Formula & System & Method & Remark & Mean O 1s binding energy shift in the initial-state approximation, relative to the same atoms without the defect [eV] \\
\hline
amorphous In-Ga-Zn-O (In:Ga:Zn = 10:1:1) & 18 O atoms (those within 4 Å of the defect) at an O vacancy with one H 2.1 Å away (charge -1; as H on metal; the missing O was bonded to 3 In and 1 Zn; the metals nearest to the vacant site are In at 1.6 Å, In at 1.8 Å, Zn at 2.4 Å, In at 2.8 Å and In at 3.5 Å) & DFT-r2SCAN & not checked against measurements; a learned potential made the glass; it may ionize in a larger cell; metals trap two of the electrons, and in HSE06 such forms are almost never as stable as charge +1; without the cell's charged background, about 0.2 eV higher per unit of positive charge & 0.01 \\